| Crystal | Symmetry | Case | Theory | Remark | Result |
|---|---|---|---|---|---|
| TiSi | Pnma, No. 62 | gold incorporated on the silicon sublattice, rich limits set by the pure elements or spontaneous vacancies, ignoring other compounds | RPBE on r2SCAN geometries | not checked against measurements | solution energy (Ti-rich, Au from bulk Au) -0.05 eV; solution energy (Si-rich, Au from bulk Au) 1.43 eV |
| ZrSi2 | Cmcm, No. 63 | titanium incorporated on the silicon sublattice, the lowest of the inequivalent sites, rich limits set by the pure elements or spontaneous vacancies, ignoring other compounds | optB86b-vdW on r2SCAN geometries | not checked against measurements | solution energy (Zr-rich, Ti from bulk Ti) -0.37 eV; solution energy (Si-rich, Ti from bulk Ti) 0.64 eV |
| interstitial Mo in amorphous Hf2Si2O5N2 | - | charge +2, Fermi level at mid-gap, mean over cells' lowest sites | HSE06 on r2SCAN geometries | not checked against measurements; a learned potential made the glass | solution energy (against a free Mo atom) -3.62 eV |
| TiB2 | P6/mmm | interstitial Ga | RPBE on r2SCAN geometries | not checked against measurements; may not be converged with the cell's size; it pushes an atom of B off its site | solution energy (against bulk Ga) 9.13 eV |
| WSi2 | I4/mmm, No. 139 | iridium incorporated on the tungsten sublattice | RPBE on r2SCAN geometries | not checked against measurements; may not be converged with the cell's size | solution energy (against bulk Ir and bulk W) 1.12 eV |
| Pd2Si | P-62m, No. 189 | yttrium incorporated on the palladium sublattice, the lowest of the inequivalent sites | RPBE on r2SCAN geometries | not checked against measurements | solution energy (against bulk Y and bulk Pd) -0.58 eV |
| NbSi2 | P6_222, No. 180 | platinum incorporated on the niobium sublattice | PBEsol on r2SCAN geometries | not checked against measurements | solution energy (against bulk Pt and bulk Nb) 1.66 eV |
| TaSi2 | P6_222, No. 180 | indium incorporated on the silicon sublattice, rich limits set by the pure elements or spontaneous vacancies, ignoring other compounds | PBEsol on r2SCAN geometries | not checked against measurements | solution energy (Ta-rich, In from bulk In) 1.13 eV; solution energy (Si-rich, In from bulk In) 2.00 eV |
| HfC | Fm-3m, No. 225 | V_Hf–B complex, B next to 4 C, host C displaced off the lattice sites, including the vacancy's formation, B taken from α-rhombohedral B, removed Hf referred to the pure element | RPBE on rescaled r2SCAN geometries | not checked against measurements | solution energy (without zero-point energy) 6.42 eV |
| Re | P6_3/mmc, No. 194 | substitutional chromium atom | PBEsol on r2SCAN geometries | not checked against measurements | solution energy (against bulk Cr) 0.65 eV |
| RuSi | Pm-3m, No. 221 | rhenium incorporated on the silicon sublattice | r2SCAN | not checked against measurements; may not be converged with the cell's size | solution energy (against bulk Re and bulk Si) 3.33 eV |
| Ti3SiC2 | P6_3/mmc, No. 194 | osmium interstitial | optB86b-vdW on r2SCAN geometries | not checked against measurements | solution energy (against bulk Os) 1.29 eV |
| Ti2AlC | P63/mmc | Re on Al's site | RPBE on r2SCAN geometries | not checked against measurements | solution energy (against bulk Re and bulk Al) 2.02 eV |
| ScAl | Pm-3m, No. 221 | V_Sc–He complex, He next to 8 Al and 6 Sc, including the vacancy's formation, He taken from He gas, removed Sc referred to the pure element | RPBE on rescaled r2SCAN geometries | not checked against measurements | solution energy (without zero-point energy) 2.29 eV; solution energy (with zero-point energy from r2SCAN) 2.37 eV |
| interstitial Ta atom in amorphous hydrogenated silicon carbonitride, a-SiCN:H, containing 39 at.% H | - | charge +1, Fermi level at mid-gap, mean over cells' lowest sites | PBEsol on r2SCAN geometries | not checked against measurements; the glass is a bond-switching model; this method may prefer other sites | solution energy (against bulk Ta) 2.18 eV; solution energy (against a free Ta atom) -6.76 eV |
| one Au interstitial in organosilicate glass (SiCOH) with one CH3 per Si | - | charge +1, Fermi level at mid-gap, mean over cells' lowest sites | r2SCAN | not checked against measurements; the glass is a bond-switching model | solution energy (against bulk Au) 3.38 eV; solution energy (against a free Au atom) -0.05 eV |